Na3Li3CdBr8 (C2/m)
functional: PBEsol
unit-cell edge length a: 11.39 Å
b lattice parameter: 11.40 Å
c: 7.974 Å
density: 3.778 g/cm³
average nearest-neighbor distance: 2.796 Å
lattice angle β of the conventional cell: 134.4 deg

W2CSi (P-6m2)
functional: PBE
DOS within ~0.2 eV of EF: 0.324 states/eV per atom
average band velocity magnitude at EF: 4.865 10⁵ m/s